Computed values

bare NiAl(110), surface Al atom (bonded to 6 Ni and 2 Al, and to O of the adsorbate; 0.2 Å above the adsorbate-free surface's top heavy atom) beside intact adsorbed EtCOOH, coverage 1.08 per nm² | PBEsol ΔSCF on r2SCAN+rVV10 geometries (remark: its lab check passed, but had no case like this) | Al 2p3/2 BE shift from the substrate signal: 0.48 eV
AlN(0001) with 0.75 F per top-layer Al atom, Al atom (in C2H6Al; bonded to 2 C, and to 2 F of the surface) of reacted AlMe2Cl (split into C2H6Al (on Al and F) and Cl (on Al)), coverage 1.00 per nm² | r2SCAN ΔSCF on r2SCAN+rVV10 geometries (remark: not checked against measurements; the slab has an unscreened polarization field; other products may be lower) | ΔBE(Al 2p3/2) vs. Al bonded to 2 C and Cl in AlMe2Cl(g): 1.04 eV | initial-state part of the Al 2p3/2 shift (relative to Al bonded to 2 C and Cl in gaseous AlMe2Cl): 1.96 eV | final-state (screening) part of the Al 2p3/2 shift (relative to Al bonded to 2 C and Cl in gaseous AlMe2Cl): -0.92 eV
clean α-Al2O3(0001), surface Al atom (bonded to 3 O, and to C of the adsorbate; 0.4 Å above the adsorbate-free surface's top heavy atom; one of 2 alike) beside intact adsorbed AlMe2Cl, coverage 0.73 per nm² | HSE06 ΔSCF on r2SCAN+rVV10 geometries (remark: its lab check passed, but had no case like this) | Al 2p3/2 BE shift from the substrate signal: 0.29 eV
a-SiO2 with CH3 bonded to surface Si at 4.1 groups/nm², Al atom (bonded to 3 C, and to O of the surface) of intact adsorbed AlMe3, coverage 0.69 per nm² | r2SCAN ΔSCF on r2SCAN+rVV10 geometries (remark: not checked against measurements; one small patch, and a learned potential made the glass; at best metastable, as a reacted form is lower) | Al 2p3/2 CLS (ref. Al bonded to 3 C in TMAl gas): -2.04 eV | initial-state part of the Al 2p3/2 shift (relative to Al bonded to 3 C in gaseous AlMe3): -1.15 eV | final-state (screening) part of the Al 2p3/2 shift (relative to Al bonded to 3 C in gaseous AlMe3): -0.89 eV
β-Si3N4 (0001) with surface densities of 6.0 nm⁻² for NH2 and 6.0 nm⁻² for NH, Al atom (in C2H6Al; bonded to 2 C, and to 3 N of the surface) of the adsorbed product of the step N-H* + AlMe3 → N-AlMe2* + CH4, coverage 0.67 per nm² | PBEsol ΔSCF on r2SCAN+rVV10 geometries (remark: not checked against measurements; the product may have lower forms) | Al 2p3/2 CLS (ref. Al bonded to 3 C in TMAl gas): -2.77 eV
bare, unpassivated (110) RuAl, surface Al atom (bonded to 6 Ru and 4 Al, and to Ru of the adsorbate; level with the adsorbate-free surface's top heavy atom; one of 2 alike) beside intact adsorbed (2,4-dimethylpentadienyl)(ethylcyclopentadienyl)ruthenium, coverage 1.00 per nm² | PBEsol ΔSCF on r2SCAN+rVV10 geometries (remark: its lab check passed, but had no case like this; partly dissociated, with a bond stretched by over 18%) | Al 2p3/2 BE shift from the substrate signal: 0.11 eV
clean Ir(111) surface, Al atom (bonded to 2 C, and to 3 Ir of the surface) of intact adsorbed AlEt3, coverage 0.98 per nm² | RPBE ΔSCF on r2SCAN+rVV10 geometries (remark: not checked against measurements; partly dissociated, with a bond stretched by over 18%) | core-level Al 2p3/2 binding-energy shift (relative to Al bonded to 3 C in gaseous AlEt3, after adding the adsorbate-free surface's work function): -0.63 eV